1. monoclinic HfO₂ in P2₁/c, B interstitial defect, net spin moment: 0 μB for charge +3, 1 μB for charge +2, metastable defect configuration for charge +3: HISS (remark: one charge is never the lowest (negative U); the host also self-traps holes; such values missed their lab check) emission width at 0 K (hole capture at charge +2) 0.75 eV